Computed values

Crystal & Space group & Method & Result \\
\hline
Ag₂CdSnSeS₃ & No. 8 & a learned potential, harmonic, on a structure that the potential relaxed and DFT didn't & lowest optical phonon at Γ (negative if imaginary) by a learned potential 30 cm⁻¹; highest phonon at Γ without the LO shift by a learned potential 353 cm⁻¹; lowest phonon among the waves that double the cell (negative if imaginary) by a learned potential 17 cm⁻¹; most imaginary phonon (negative, or 0 if there is none) by a learned potential 0 cm⁻¹; top of the phonon spectrum by a learned potential 371 cm⁻¹; mean phonon frequency by a learned potential 164 cm⁻¹ \\
La2IrO6 & P212121 & a learned potential, harmonic, on a structure that the potential relaxed and DFT didn't & lowest optical phonon at Γ (negative if imaginary) by a learned potential 20 cm⁻¹; highest phonon at Γ without the LO shift by a learned potential 733 cm⁻¹; lowest phonon among the waves that double the cell (negative if imaginary) by a learned potential 15 cm⁻¹; most imaginary phonon (negative, or 0 if there is none) by a learned potential 0 cm⁻¹; top of the phonon spectrum by a learned potential 733 cm⁻¹; mean phonon frequency by a learned potential 324 cm⁻¹ \\
Hf₃Ir & No. 121 & a learned potential, harmonic, on a structure that the potential relaxed and DFT didn't & lowest optical phonon at Γ (negative if imaginary) by a learned potential 47 cm⁻¹; highest phonon at Γ without the LO shift by a learned potential 153 cm⁻¹; lowest phonon among the waves that double the cell (negative if imaginary) by a learned potential 12 cm⁻¹; most imaginary phonon (negative, or 0 if there is none) by a learned potential 0 cm⁻¹; top of the phonon spectrum by a learned potential 159 cm⁻¹; mean phonon frequency by a learned potential 105 cm⁻¹ \\
SbSe₂ & No. 12 & a learned potential, harmonic, on a structure that the potential relaxed and DFT didn't & lowest optical phonon at Γ (negative if imaginary) by a learned potential 24 cm⁻¹; highest phonon at Γ without the LO shift by a learned potential 267 cm⁻¹; lowest phonon among the waves that double the cell (negative if imaginary) by a learned potential 7 cm⁻¹; top of the phonon spectrum by a learned potential 267 cm⁻¹ \\